Computed values

We ran HSE06 on Zn2SnSiN4 (space group Pc) and found that its theoretical E_g^dir is 2.98 eV and its bandgap calculated with spin–orbit coupling (SOC) is 2.89 eV. When BaC4O4 (space group I4/mcm) is calculated with HSE06, the theoretical E_g^dir is 4.26 eV.